compound & space group & functional & computed band gap [eV] \\
\hline
rhombohedral Lu$_2$NAs & No. 166 & vdW-DF-cx & 0.0 \\